[DFT-r2SCAN] Ti2AlC on ZnTe(001): interfacial energy γ = -0.0208 J/m²
[r2SCAN+rVV10] P-3m1 Ba5Ta4O15 (0001)/Fd-3m MgRh2O4 (111) stack: work of separation = 2.07 J/m², shortest nearest-neighbour distance across the interface = 2.00 Å, interface dipole potential step ΔV = -0.925 eV
[HSE06 + spin-orbit coupling] interface of In0.75Ga0.25As0.8125Sb0.1875 with In0.25Al0.75As0.25Sb0.75, pseudomorphic on InAs(001): conduction band offset E_c(second layer) − E_c(first layer) = 1.31 eV, valence band offset E_v(first layer) − E_v(second layer) = -0.0183 eV, calculated energy gap of the first layer = 0.164 eV, calculated energy gap of the second layer = 1.46 eV
[r2SCAN+rVV10 with HSE06 band edges] P42/nmc ZrO2(100) on Fd-3m Ge(111), fit 2: valence band offset E_v(film) − E_v(substrate) = -4.43 eV, conduction band offset E_c(film) − E_c(substrate) = 0.589 eV [measured: the interface of Ge with ZrO2: valence band offset 3.22 eV (Ge's edge is the higher, film, ultrathin interfacial GeOx or Zr-O-Ge bonding, synchrotron photoemission), conduction band offset 1.76 eV (in size, XPS)]
[r2SCAN+rVV10 with HSE06 band edges] Fm-3m CaF2(111) on P42/mnm SnO2(100): valence band offset E_v(film) − E_v(substrate) = -1.76 eV, conduction band offset E_c(film) − E_c(substrate) = 4.88 eV
[HSE06 + spin-orbit coupling] Al0.1875Ga0.8125N/Al0.5Ga0.5N on Al0.1875Ga0.8125N(0001) (remark: this method failed a lab check: barrier for holes): valence band offset E_v(first layer) − E_v(second layer) = 0.238 eV
[r2SCAN with HSE06 band edges] a-ZrO2 covered by HfPt (remark: a learned potential made the glass; doubtful): hole barrier height = 4.16 eV
[DFT-r2SCAN] Ta8Ni7B6 (space group P-6): calculated energy gap = 0.00 eV
[r2SCAN+rVV10 with HSE06 band edges] Fm-3m KF (100)/Fm-3m PbSe (100) interface: valence band offset E_v(film) − E_v(substrate) = -4.51 eV, conduction band offset E_c(film) − E_c(substrate) = 3.58 eV
[r2SCAN+rVV10] C2/m Nb2Se (001)/Fm-3m NaCl (100) stack (remark: this method failed a lab check: work of separation): work of separation = 0.365 J/m²
[r2SCAN+rVV10 with HSE06 band edges] 1L α-In2Se3 (tetrahedral In down) supported on 1T-TaSe2 (remark: this method failed a lab check: a barrier's change between two contacts, against spectra): electron barrier height = 0.790 eV, hole barrier height = 0.748 eV
[DFT-r2SCAN] Ta2NiRu (space group Fm-3m): E_f = -0.17 eV/atom
[r2SCAN+rVV10 with HSE06 band edges] Pca21 PtGeSe (010)/Pm-3m SrTiO3 (100) interface: valence band offset E_v(film) − E_v(substrate) = 1.25 eV, conduction band offset E_c(film) − E_c(substrate) = -1.18 eV
[r2SCAN+rVV10] I41/amd TiO2 (112)/I-42d CaGeN2 (001) stack: work of separation = 2.43 J/m², shortest nearest-neighbour distance across the interface = 1.80 Å, interface dipole potential step ΔV = 1.19 eV
[r2SCAN+rVV10 with HSE06 band edges] Fm-3m NaCl (100)/P63/mmc MoS2 (0001) interface: valence band offset E_v(film) − E_v(substrate) = -1.76 eV, conduction band offset E_c(film) − E_c(substrate) = 3.48 eV
[DFT-r2SCAN] Sn on AlGaAs2 (110): interfacial energy γ = 0.586 J/m²
[HSE06 + spin-orbit coupling] interface of Ge with Si, pseudomorphic on Si0.75Ge0.25(110): conduction band offset E_c(second layer) − E_c(first layer) = -0.338 eV, valence band offset E_v(first layer) − E_v(second layer) = 0.958 eV, calculated energy gap of the first layer = 0.432 eV, calculated energy gap of the second layer = 1.05 eV [measured: the interface of Ge with Si: valence band offset 0.78 eV (Ge's edge is the higher, unstrained, derived from SiGe alloys assuming core levels as reference, spatially resolved EELS); the interface of Ge with Si (amorphous): conduction band offset 0.5 eV (Si's edge is the higher, film, a-Si/a-Ge, from optical gaps and measured zero valence offset)]
[r2SCAN+rVV10] Fm-3m ZrB12 (110)/Fm-3m MgO (100) stack (remark: this method failed a lab check: work of separation): work of separation = 1.06 J/m²
[DFT-r2SCAN] Hg2OZr6 (331) (space group Fm-3m): surface energy per unit area = 1.67 J/m²
[r2SCAN+rVV10] Fm-3m Au(111) on R-3c NdAlO3(0001), fit 4: shortest nearest-neighbour distance across the interface = 2.31 Å, interface dipole potential step ΔV = 1.15 eV
[HSE06 + spin-orbit coupling] Si0.125Ge0.875/Si0.625Ge0.3125Sn0.0625 on Si0.375Ge0.625(001): conduction band offset E_c(second layer) − E_c(first layer) = -0.313 eV, valence band offset E_v(first layer) − E_v(second layer) = 0.369 eV, calculated energy gap of the first layer = 0.834 eV, calculated energy gap of the second layer = 0.890 eV
[DFT-HSE06] NH4NaLi2Lu3Be2F17 (space group R3): calculated energy gap = 8.91 eV
[r2SCAN+rVV10] P63/mmc BaAgSb (10-10)/F-43m GaN (110) stack: work of separation = 0.858 J/m², shortest nearest-neighbour distance across the interface = 2.29 Å, interface dipole potential step ΔV = -0.564 eV
[r2SCAN+rVV10] P6222 NbSi2 (10-11)/P63mc AlN (10-10) stack (remark: this method failed a lab check: work of separation): work of separation = 2.05 J/m²
[r2SCAN+rVV10 with HSE06 band edges] P-3m1 MgAl2C2 (0001)/Pnna SnWO4 (010) interface: valence band offset E_v(film) − E_v(substrate) = 1.44 eV, conduction band offset E_c(film) − E_c(substrate) = 2.19 eV
[DFT-r2SCAN] Ta6C2N (space group P312): magnetic moment = 0.00 μB per atom
[HSE06 + spin-orbit coupling] interface of In0.1875Ga0.8125As with In0.1875Al0.8125P, pseudomorphic on GaAs(001): conduction band offset E_c(second layer) − E_c(first layer) = 0.0542 eV, valence band offset E_v(first layer) − E_v(second layer) = 0.950 eV, calculated energy gap of the first layer = 1.03 eV, calculated energy gap of the second layer = 2.04 eV
[DFT-r2SCAN] Hf8CoSi3 (space group P422): incompressibility = 141 GPa
[r2SCAN+rVV10 with HSE06 band edges] R-3c Al2O3 (01-12)/F-43m CdTe (110) interface: valence band offset E_v(film) − E_v(substrate) = -3.03 eV, conduction band offset E_c(film) − E_c(substrate) = 3.87 eV
[r2SCAN+rVV10 with HSE06 band edges] Fm-3m KCl (100)/I4/mmm Ca4P2O (001) interface: valence band offset E_v(film) − E_v(substrate) = -4.20 eV, conduction band offset E_c(film) − E_c(substrate) = 0.358 eV
[r2SCAN+rVV10] P4/nmm BiOI (001)/C2/m Al2O3 (100) stack: work of separation = 0.286 J/m², shortest nearest-neighbour distance across the interface = 3.33 Å, interface dipole potential step ΔV = -0.0706 eV
[r2SCAN+rVV10 with HSE06 band edges] TiAl (101)/LaAlO3 (11−20) (rhombohedral perovskite type) stack: electron barrier height = 1.02 eV